* Ca2PtSi (R3m), Au substituting for Pt, 1 in 7: DFT (PBEsol) density of states within about 0.4 eV of the Fermi energy 0.669 states/eV per atom
* V$_{3}$W (P4/mmm), Mo atom occupying a W lattice site ($\mathrm{Mo_{W}}$), 1 in every 8 substituted: DFT (LDA) density of states within about 0.4 eV of the Fermi energy 1.337 states/eV per atom
* CoNi$_{2}$Ga$_{6}$ (P$\bar{3}$m1), Li atom occupying a Ni lattice site ($\mathrm{Li_{Ni}}$), 1 in every 8 substituted: DFT (PBEsol) density of states within about 0.4 eV of the Fermi energy 0.512 states/eV per atom
* NbCuAl$_{2}$ (P4/mmm): optB88-vdW density of states within about 0.4 eV of the Fermi energy 0.284 states/eV per atom
* Sr$_{14}$CaMg (P4/mmm): DFT (r2SCAN) density of states within about 0.4 eV of the Fermi energy 1.194 states/eV per atom
* Hf3Zr5N8 (R-3m), Ti substituting for Zr (site 3 of 3), 1 in 10: HSEsol density of states within about 0.4 eV of the Fermi energy 0.272 states/eV per atom
* NbMoS$_{4}$, Al atom occupying a Mo lattice site ($\mathrm{Al_{Mo}}$) in a sheet, doped with 25% aluminum, biaxially strained in-plane by +4%: optB86b-vdW density of states within about 0.4 eV of the Fermi energy 0.425 states/eV per atom
* Cu$_{12}$Al$_{3}$Sn (P$\bar{6}$m2): MGGAC density of states within about 0.4 eV of the Fermi energy 0.275 states/eV per atom
* MnFeCu$_{2}$Te$_{4}$ (P$\bar{4}$2m): WC (remark: not the ground state) density of states within about 0.4 eV of the Fermi energy 0.689 states/eV per atom, spin polarization ratio near the Fermi energy -2.46 %, largest atomic spin magnetic moment 3.468 μ_B
* La$_{2}$Pt$_{3}$HfGe$_{4}$ (P$\bar{4}$m2), Al atom occupying a Pt lattice site ($\mathrm{Al_{Pt}}$) (4-fold site), 8.33% Al-doped: SG4 density of states within about 0.4 eV of the Fermi energy 0.397 states/eV per atom
* Sc2PTe2, sheet: hybrid DFT (HSE06) density of states within about 0.4 eV of the Fermi energy 0.361 states/eV per atom
* FeCo$_{2}$ (P$\bar{3}$m1): DFT (PBEsol) density of states within about 0.4 eV of the Fermi energy 1.067 states/eV per atom, spin polarization ratio near the Fermi energy -68.11 %, largest atomic spin magnetic moment 2.687 μ_B
* MgScCu$_{2}$ (P4/mmm), Au atom occupying a Cu lattice site ($\mathrm{Au_{Cu}}$), 1 in every 16 substituted: DFT (r2SCAN) density of states within about 0.4 eV of the Fermi energy 0.489 states/eV per atom
* ordered Hf$_{0.5}$Zr$_{2.5}$Ru$_{2}$ (P4/mmm), Pt atom occupying a Ru lattice site ($\mathrm{Pt_{Ru}}$) (site 1 of 2), 25% Pt-doped: DFT (r2SCAN) density of states within about 0.4 eV of the Fermi energy 0.659 states/eV per atom
* Sc$_{6}$Ru$_{5}$Ge (Immm): DFT (r2SCAN) density of states within about 0.4 eV of the Fermi energy 0.409 states/eV per atom
* Co$_{2}$PdNi$_{5}$ (R3m), Pt atom occupying a Ni lattice site ($\mathrm{Pt_{Ni}}$) (site 2 of 5), 5% Pt-doped: DFT (r2SCAN) density of states within about 0.4 eV of the Fermi energy 1.062 states/eV per atom, spin polarization ratio near the Fermi energy -73.00 %, total magnetization of the cell 30.48 μ_B, largest atomic spin magnetic moment 1.981 μ_B
* ordered ZrPtS$_{0.5}$Se$_{3.5}$ (P3m1), Bi atom occupying a Se lattice site ($\mathrm{Bi_{Se}}$) (site 3 of 7), 1 in every 21 substituted: mTASK density of states within about 0.4 eV of the Fermi energy 0.182 states/eV per atom
* SrHf$_{7}$C$_{8}$ (Fmmm), near configuration: DFT (LDA) density of states within about 0.4 eV of the Fermi energy 0.297 states/eV per atom
* La2Rh4AgSb3 (P-4m2), Sr substituting for La, 1 in 8: hybrid DFT (HSE06) density of states within about 0.4 eV of the Fermi energy 0.425 states/eV per atom
* Zr$_{3}$Te (P4/mmm): hybrid DFT (HSE06) density of states within about 0.4 eV of the Fermi energy 0.632 states/eV per atom
* HfV3Al2C2 (P3m1), Mo substituting for V (site 3 of 3), 1 in 12: AM05 density of states within about 0.4 eV of the Fermi energy 0.517 states/eV per atom
* Ca$_{2}$AgGa$_{6}$Sn (P$\bar{4}$m2), neutral Sn antisite on the Ga site ($\mathrm{Sn_{Ga}}$) (site 3 of 4), 30-atom supercell: optB88-vdW density of states within about 0.4 eV of the Fermi energy 0.273 states/eV per atom
* MAX-phase Mo$_{2}$GaC: WC density of states within about 0.4 eV of the Fermi energy 0.595 states/eV per atom
* FeCo2Pt (P4mm), neutral Co vacancy (next to 8 Co and 4 Fe), 32-atom cell: DFT (PBEsol) density of states within about 0.4 eV of the Fermi energy 1.028 states/eV per atom, spin polarization ratio near the Fermi energy -48.35 %, total magnetization of the cell 49.46 μ_B, largest atomic spin magnetic moment 2.800 μ_B